gas-phase dissociation Cu(acac)(CNMe)⁻ → Cu(CNMe)⁻ (as loosely held pieces) + acac, CNMe: methyl isocyanide, acac: acetylacetonato
functional: ωB97M-V//ωB97X-D3(BJ)
remark: not checked against measurements; the ion is at best metastable; a dipole-bound anion wouldn't show in this basis
energy change on dissociation at 0 K: 3.50 eV

breakup of the free negative ion CHFI₂⁻ into CHI₂⁻ and F fragments
functional: ωB97M-V//ωB97X-D3(BJ)
remark: not checked against measurements
energy change on dissociation at 0 K: 3.79 eV

gas-phase dissociation GeH2(PMe3)⁻ (in loosely held pieces) → GeH(PMe3) + H⁻
functional: ωB97M-V//ωB97X-D3(BJ)
remark: not checked against measurements; the ion is at best metastable; a dipole-bound anion wouldn't show in this basis
energy change on dissociation at 0 K: 2.06 eV

cleavage of free InCl(AsH₃)⁺ into In(AsH₃) and Cl with the charge retained on the Cl fragment
functional: ωB97M-V//ωB97X-D3(BJ)
remark: not checked against measurements
energy change on dissociation at 0 K: 9.18 eV

gas-phase dissociation TiCl(OEt)⁺ → TiCl + OEt⁺ (rearranged)
functional: ωB97M-V//ωB97X-D3(BJ)
remark: not checked against measurements; unsure, as CCSD(T) disagrees
energy change on dissociation at 0 K: 3.95 eV

gas-phase fragmentation [TiF₄(C₂H₄)]⁻ (weakly associated fragments) → [TiF₄]⁻ + C₂H₄
functional: ωB97M-V//ωB97X-D3(BJ)
remark: not checked against measurements
energy change on dissociation at 0 K: 0.16 eV

gas-phase reaction Rh(OAc)⁻ → Rh + OAc⁻
functional: ωB97M-V//ωB97X-D3(BJ)
remark: not checked against measurements; a ground state's spin is unsure; an atom's spin-orbit lowering may be too small
energy change on dissociation at 0 K: 1.42 eV

cleavage of free InCl₂I⁺ into InCl₂ and I with the charge retained on the I fragment
functional: ωB97M-V//ωB97X-D3(BJ)
remark: not checked against measurements
energy change on dissociation at 0 K: 3.23 eV

breakup of the free negative ion WFCl₃⁻ into WCl₃⁻ and F fragments
functional: ωB97M-V//ωB97X-D3(BJ)
remark: not checked against measurements
energy change on dissociation at 0 K: 5.54 eV

breakup of the free negative ion SbHBr₂⁻ into SbHBr⁻ and Br fragments
functional: ωB97M-V//ωB97X-D3(BJ)
remark: not checked against measurements
energy change on dissociation at 0 K: 2.90 eV

gas-phase dissociation GaHMe⁺ → GaH⁺ + CH3
functional: ωB97M-V//ωB97X-D3(BJ)
remark: not checked against measurements
energy change on dissociation at 0 K: 3.50 eV

gas-phase dissociation InCl2(OtBu)⁺ → InCl2 + OtBu⁺ (rearranged)
functional: ωB97M-V//ωB97X-D3(BJ)
remark: not checked against measurements; the ion is at best metastable
energy change on dissociation at 0 K: -0.29 eV

gas-phase dissociation GeF4(NHMe2)⁻ (in loosely held pieces) → GeF3(NHMe2)⁻ (as loosely held pieces) + F
functional: ωB97M-V//ωB97X-D3(BJ)
remark: not checked against measurements
energy change on dissociation at 0 K: 2.83 eV

the gas-phase dissociation SnHCl3⁻ → SnHCl2 + Cl⁻
functional: ωB97M-V//ωB97X-D3(BJ)
remark: not checked against measurements
energy change on dissociation at 0 K: 2.00 eV

the gas-phase dissociation Se(NHMe)2⁺ → Se(NHMe) + NHMe⁺ (rearranged)
functional: ωB97M-V//ωB97X-D3(BJ)
remark: not checked against measurements
energy change on dissociation at 0 K: 0.41 eV

gas-phase dissociation SnCp⁺ → Sn⁺ + Cp
functional: ωB97M-V//ωB97X-D3(BJ)
remark: not checked against measurements
energy change on dissociation at 0 K: 4.27 eV

gas-phase dissociation MgCl(NEt2)⁻ → Mg(NEt2) + Cl⁻
functional: ωB97M-V//ωB97X-D3(BJ)
remark: not checked against measurements
energy change on dissociation at 0 K: 1.87 eV

the gas-phase dissociation SiHEt⁻ → SiH + C2H5⁻
functional: ωB97M-V//ωB97X-D3(BJ)
remark: not checked against measurements
energy change on dissociation at 0 K: 3.92 eV

Mg(CF₃)Cl⁺ → Mg(CF₃)⁺ + Cl (gas phase)
functional: ωB97M-V//ωB97X-D3(BJ)
remark: not checked against measurements
energy change on dissociation at 0 K: 2.24 eV

the gas-phase dissociation CFBrI2⁻ → CFI2⁻ + Br
functional: ωB97M-V//ωB97X-D3(BJ)
remark: not checked against measurements
energy change on dissociation at 0 K: 1.72 eV

breakup of the free negative ion WO₂(OH)₂⁻ into WO(OH)₂⁻ and O fragments
functional: ωB97M-V//ωB97X-D3(BJ)
remark: not checked against measurements
energy change on dissociation at 0 K: 7.11 eV

gas-phase dissociation WOCl4(NCMe)⁺ → WOCl4 + MeCN⁺, NCMe: acetonitrile
functional: ωB97M-V//ωB97X-D3(BJ)
remark: not checked against measurements
energy change on dissociation at 0 K: 3.03 eV

the gas-phase dissociation Sn(NH2)3⁻ → Sn(NH2)2 + NH2⁻
functional: ωB97M-V//ωB97X-D3(BJ)
remark: not checked against measurements
energy change on dissociation at 0 K: 2.55 eV

gas-phase dissociation nPrCOOH⁺ (rearranged) → CH3CH2CH2CO2⁺ (as loosely held pieces) + H, parent molecule: butyric acid
functional: ωB97M-V//ωB97X-D3(BJ)
remark: not checked against measurements
energy change on dissociation at 0 K: 1.54 eV